When intermetallic ScPtGa (space group Pnma) is calculated with r²SCAN + Boltzmann transport (remark: this method missed its lab check), the electron mean free path λ along a at 295 K, from the ρλ product and the phonon-limited resistivity is 4.28 nm, the phonon-limited electron mean free path at 295 K along the b axis, calculated as ρλ divided by the phonon-limited resistivity is 5.07 nm, the electron mean free path λ along c at 295 K, from the ρλ product and the phonon-limited resistivity is 5.57 nm, the a-axis electron mean free path at 295 K (current-weighted average) is 4.94 nm, the b-axis electron mean free path at 295 K (current-weighted average) is 5.55 nm and the current-weighted electron MFP along c at 295 K is 6.43 nm.